K3ClBr2 (P-3m1) by GGA-PBEsol (remark: without LO-TO splitting) -> top optical phonon 164 cm-1
Bi2SiZn (I-42d, No. 122) by r²SCAN (remark: without LO-TO splitting) -> top optical phonon 305 cm-1
AgInSe4Zn2 (I-42m, No. 121) by PET-OMat-S+D3(BJ) (machine-learned potential) (remark: without LO-TO splitting) -> top optical phonon 219 cm-1
Al2GaZr (I4/mmm, No. 139) by r²SCAN (remark: without LO-TO splitting) -> top optical phonon 304 cm-1